At the PBE0-D3(BJ)/SMD//B3LYP-D4 level, the aqueous oxidation of the Si-Si bond of SiF-Si at a corner of a ten-atom cage cut from silicon and capped with H, as on a (111) face (a cluster model of silicon) by H2O2 (3 further explicit waters, etchant at 1 mol/L, multistep oxidation) (remark: this method missed its lab check) shows a Gibbs energy of activation at 25 °C taken as the largest increase from the reactants or any preceding minimum of 74.0 kJ mol⁻¹ and a log10 of the per-bond transition state theory rate in s⁻¹ at 25 °C in 1 M etchant of -0.2.
According to ωB97M-V/C-PCM//B3LYP-D4, acid hydrolysis of the Y–O bond in the Y2O3 cluster model Y(OH)2(H2O)-OY(OH)2(H2O) by aqueous H3O⁺ (3 further explicit waters, etchant at 1 mol/L, hydrolysis) (remark: this method missed its lab check; the metal has fewer neighbors than in many solids, so may react far more easily than its film; the metal may hold too few waters; ωB97M-V's barriers on metals are below measured ones; forms with a further bridge, which can be much lower, were left out) has a Gibbs energy of activation at 25 °C taken as the largest increase from the reactants or any preceding minimum of 91.2 kJ mol⁻¹ and a log10 of the per-bond transition state theory rate in s⁻¹ at 25 °C in 1 M etchant of -3.2.
According to r²SCAN-D4/SMD//B3LYP-D4, the reaction in which H2O2 in water oxidizes the germanium–silicon bond of the SiGe model cluster Ge(SiH3)(OH)2-SiH3 (4 further explicit waters, etchant at 1 mol/L, multistep oxidation) (remark: this method missed its lab check; ωB97M-V's barriers for Ge and SiGe are far above those from measured etch rates) has a Gibbs energy of activation at 25 °C taken as the largest increase from the reactants or any preceding minimum of 61.6 kJ mol⁻¹ and a log10 of the per-bond transition state theory rate in s⁻¹ at 25 °C in 1 M etchant of 2.0.
At the PBE0-D3(BJ)/SMD//B3LYP-D4 level, the P-O bond-breaking step in PSG wet etching by water alone (cluster model PO(OH)2-OPO(OH)2) (3 further explicit waters, in pure water, an alternative to the lowest path found, dissociative path) (remark: this method missed its lab check; rough, as a constrained structure stands in for a saddle) shows a Gibbs energy of activation at 25 °C taken as the largest increase from the reactants or any preceding minimum of 125.6 kJ mol⁻¹.
According to DLPNO-CCSD(T)/CBS//B3LYP-D4 plus ωB97M-V/SMD solvation, the reaction SiH2(OH)-SiH2F + H2O (Si-Si cleavage, aqueous, Si cluster model) (3 further explicit waters, in pure water, associative path) (remark: this method missed its lab check) has a Gibbs energy of activation at 25 °C taken as the largest increase from the reactants or any preceding minimum of 117.3 kJ mol⁻¹ and a log₁₀(k_TST/s⁻¹) per bond (pure H₂O, 25 °C) of -7.8.
According to PBE0-D3(BJ)/SMD//B3LYP-D4, the aqueous cleavage of the Si-O bond of Si(OH)F2-OSiH3 (a cluster model of SiO2) by water (helped by HF) (3 further explicit waters, etchant at 1 mol/L, an alternative to the lowest path found, associative path) (remark: this method missed its lab check) has a Gibbs energy of activation at 25 °C taken as the largest increase from the reactants or any preceding minimum of 57.1 kJ mol⁻¹.
At the PBE0-D3(BJ)/SMD//B3LYP-D4 level, the aqueous cleavage of the Ge-O bond of GeCl(OH)2-OGeH3 (a cluster model of GeO2) by HF (3 further explicit waters, etchant at 1 mol/L, associative path) (remark: this method missed its lab check) shows a Gibbs energy of activation at 25 °C taken as the largest increase from the reactants or any preceding minimum of 37.3 kJ mol⁻¹ and a log10 of the per-bond transition state theory rate in s⁻¹ at 25 °C in 1 M etchant of 6.3.
According to DLPNO-CCSD(T)/CBS//B3LYP-D4 plus ωB97M-V/SMD solvation, the aqueous cleavage of the Si-N bond of SiH(NH2)2-NHSiH3 (a cluster model of hydrogen-rich nitride or polysilazane) by acid hydrolysis with H3O⁺ (3 further explicit waters, etchant at 1 mol/L, an alternative to the lowest path found, associative path) (remark: this method missed its lab check; ωB97M-V's Si-N barriers are far below those from measured etch rates) has a Gibbs energy of activation at 25 °C taken as the largest increase from the reactants or any preceding minimum of 82.6 kJ mol⁻¹.
According to r²SCAN-D4/SMD//B3LYP-D4, the aqueous B(OH)2-OSi(OH)3 + H2O reaction with H3PO4 assistance (B-O cleavage, borosilicate glass cluster model) (3 further explicit waters, etchant at 1 mol/L, associative path) (remark: this method missed its lab check) has a Gibbs energy of activation at 25 °C taken as the largest increase from the reactants or any preceding minimum of 47.1 kJ mol⁻¹ and a log10 of the per-bond transition state theory rate in s⁻¹ at 25 °C in 1 M etchant of 4.5.
At the r²SCAN-D4/SMD//B3LYP-D4 level, hydrolytic Hf–N bond scission by H2O in aqueous solution (oxidised hafnium nitride surface modelled as a Hf(OH)3-NHHf(OH)3 cluster) (3 further explicit waters, in pure water, hydrolysis) (remark: this method missed its lab check; the metal has fewer neighbors than in many solids, so may react far more easily than its film; the metal may hold too few waters; ωB97M-V's barriers on metals are below measured ones; forms with a further bridge, which can be much lower, were left out) shows a Gibbs energy of activation at 25 °C taken as the largest increase from the reactants or any preceding minimum of 45.8 kJ mol⁻¹ and a log₁₀(k_TST/s⁻¹) per bond (pure H₂O, 25 °C) of 4.8.
At the PBE0-D3(BJ)/SMD//B3LYP-D4 level, the Si–N bond-breaking reaction between HF2⁻ and a cluster mimicking silicon nitride (Si(NHSiH3)2(NH2)-NHSiH3) under aqueous conditions (3 further explicit waters, etchant at 1 mol/L, associative path) (remark: this method missed its lab check; probably overstates the barrier, as another protonated group would leave first; ωB97M-V's Si-N barriers are far below those from measured etch rates) shows a Gibbs energy of activation at 25 °C taken as the largest increase from the reactants or any preceding minimum of 68.6 kJ mol⁻¹ and a log10 of the per-bond transition state theory rate in s⁻¹ at 25 °C in 1 M etchant of 0.8.
At the r²SCAN-D4/SMD//B3LYP-D4 level, the splitting of Si(OH)3-OH at its Si-O bond by HF2⁻ dissolved in water (3 further explicit waters, etchant at 1 mol/L, associative path) (remark: this method missed its lab check) shows a Gibbs energy of activation at 25 °C taken as the largest increase from the reactants or any preceding minimum of 46.0 kJ mol⁻¹ and a log10 of the per-bond transition state theory rate in s⁻¹ at 25 °C in 1 M etchant of 4.7.
At the ωB97M-V/C-PCM//B3LYP-D4 level, aqueous Sc-O scission with HF as the etching species (Sc(OH)2(H2O)-OSc(OH)2(H2O) cluster for Sc2O3) (3 further explicit waters, etchant at 1 mol/L, an alternative to the lowest path found, a path on which the metal first binds the new group) (remark: this method missed its lab check; the metal has fewer neighbors than in many solids, so may react far more easily than its film; the metal may hold too few waters; ωB97M-V's barriers on metals are below measured ones; forms with a further bridge, which can be much lower, were left out) shows a Gibbs energy of activation at 25 °C taken as the largest increase from the reactants or any preceding minimum of 60.2 kJ mol⁻¹.
At the ωB97M-V/C-PCM//B3LYP-D4 level, water attack on the SiN_x model cluster SiH(OH)2-NHSiH3 in the aqueous phase with rupture of the Si–N bond (3 further explicit waters, in pure water, direct path with no adduct) (remark: this method missed its lab check; ωB97M-V's Si-N barriers are far below those from measured etch rates) shows a Gibbs energy of activation at 25 °C taken as the largest increase from the reactants or any preceding minimum of 89.9 kJ mol⁻¹ and a log₁₀(k_TST/s⁻¹) per bond (pure H₂O, 25 °C) of -3.0.
At the LC-ωPBE-D3(BJ)/SMD//B3LYP-D4 level, the aqueous Si-Si bond oxidation reaction SiH(SiH3)2-SiH3 + Cl2 (cluster model of silicon) (3 further explicit waters, etchant at 1 mol/L, one-step oxidation) (remark: this method missed its lab check) shows a Gibbs energy of activation at 25 °C taken as the largest increase from the reactants or any preceding minimum of 112.3 kJ mol⁻¹ and a log10 of the per-bond transition state theory rate in s⁻¹ at 25 °C in 1 M etchant of -6.9.
At the r²SCAN-D4/SMD//B3LYP-D4 level, the aqueous cleavage of the Ge-Ge bond of Ge(GeH3)(SiH3)(OH)-GeH3 (a cluster model of SiGe) by HF (3 further explicit waters, etchant at 1 mol/L, an alternative to the lowest path found, direct path with no adduct) (remark: this method missed its lab check; rough, as a constrained structure stands in for a saddle; ωB97M-V's barriers for Ge and SiGe are far above those from measured etch rates) shows a Gibbs energy of activation at 25 °C taken as the largest increase from the reactants or any preceding minimum of 135.5 kJ mol⁻¹.